DFT results

| formula | case | method | Si-Si distance (bond to the leaving group) [Å] | Si-F distance (new bond) [Å] | angle between the new bond and the bond to the leaving group [degrees] |
|---|---|---|---|---|---|
| intermediate in the aqueous cleavage of the Si-Si bond of SiH2(OH)-SiH3 (a cluster model of silicon) by HF with H3O⁺ | 3 further explicit waters, etchant at 1 mol/L, its parts already together, associative path; at this point: adduct | B3LYP-D4/C-PCM | 2.347 | 1.705 | 100 |